Simulation summary

formula; space group; theory; result
intermetallic Mg₅Ag₄Zn; P4/mmm; r2SCAN; "electrons per atom (filled shells, Ag 4d) 9.9; band centre from the Fermi level (filled shells, Ag 4d) -5.41 eV; electrons per atom (filled shells, Zn 3d) 10; band centre from the Fermi level (filled shells, Zn 3d) -7.71 eV"
intermetallic BaRhPt₂In₄; R3̄m; r2SCAN; "electrons per atom (filled shells, Ba 5p) 5.9; band centre from the Fermi level (filled shells, Ba 5p) -13.89 eV; electrons per atom (filled shells, Rh 4d) 8.5; band centre from the Fermi level (filled shells, Rh 4d) -2.12 eV; electrons per atom (filled shells, Pt 5d) 9.1; band centre from the Fermi level (filled shells, Pt 5d) -3.23 eV"
intermetallic Y₃Ni₄In₂; C2/m; r2SCAN; "electrons per atom (filled shells, In 5p) 2.6; band centre from the Fermi level (filled shells, In 5p) -2.68 eV"
Pd6Pt3Cu; P21/m; r2SCAN; "electrons per atom (filled shells, Pd 4d) 9.3; band centre from the Fermi level (filled shells, Pd 4d) -2.69 eV; electrons per atom (filled shells, Pt 5d) 8.9; band centre from the Fermi level (filled shells, Pt 5d) -3.10 eV; electrons per atom (filled shells, Cu 3d) 9.8; band centre from the Fermi level (filled shells, Cu 3d) -2.00 eV"
magnesium cobalt fluoride MgCo₂F₆; R3; r2SCAN+U; "electrons per atom (filled shells, Co 3d) 7.1; band centre from the valence band top (filled shells, Co 3d) -2.24 eV; electrons per atom (filled shells, F 2p) 5.8; band centre from the valence band top (filled shells, F 2p) -3.95 eV"
calcium palladium silicide Ca₃PdSi₃; C2/m; r2SCAN; "electrons per atom (filled shells, Pd 4d) 9.4; band centre from the Fermi level (filled shells, Pd 4d) -3.36 eV; electrons per atom (filled shells, Si 3p) 3.6; band centre from the Fermi level (filled shells, Si 3p) -2.40 eV"
lanthanum gold tin germanide La₂Au₄SnGe₃; P4̄m2; r2SCAN; "electrons per atom (filled shells, Ge 4p) 3.0; band centre from the Fermi level (filled shells, Ge 4p) -3.45 eV"
intermetallic Ni₁₂Zn₃Ga; P4/mmm; r2SCAN; "electrons per atom (filled shells, Ga 4p) 2.6; band centre from the Fermi level (filled shells, Ga 4p) -4.35 eV"
cobalt sulfide CoS; C2/m; r2SCAN+rVV10; "electrons per atom (filled shells, Co 3d) 7.7; band centre from the Fermi level (filled shells, Co 3d) -2.53 eV; electrons per atom (filled shells, S 3p) 4.6; band centre from the Fermi level (filled shells, S 3p) -4.91 eV"
yttrium iron silicide Y₃Fe₄Si₄; I4̄3m; r2SCAN; "electrons per atom (filled shells, Y 4d) 2.2; band centre from the Fermi level (filled shells, Y 4d) -2.66 eV; electrons per atom (filled shells, Fe 3d) 6.9; band centre from the Fermi level (filled shells, Fe 3d) -2.27 eV; electrons per atom (filled shells, Si 3p) 3.1; band centre from the Fermi level (filled shells, Si 3p) -3.11 eV"
lanthanum gold antimonide LaAu₃Sb₂; P1̄; r2SCAN; "electrons per atom (filled shells, La 5d) 2.1; band centre from the Fermi level (filled shells, La 5d) -3.33 eV; electrons per atom (filled shells, La 4f) 0.2; band centre from the Fermi level (filled shells, La 4f) -2.18 eV; electrons per atom (filled shells, Au 5d) 9.7; band centre from the Fermi level (filled shells, Au 5d) -4.97 eV"
TiRhCuIn; F-43m; r2SCAN; "electrons per atom (filled shells, Ti 3d) 2.8; band centre from the Fermi level (filled shells, Ti 3d) -2.01 eV; electrons per atom (filled shells, Rh 4d) 8.4; band centre from the Fermi level (filled shells, Rh 4d) -2.72 eV; electrons per atom (filled shells, Cu 3d) 9.7; band centre from the Fermi level (filled shells, Cu 3d) -3.37 eV"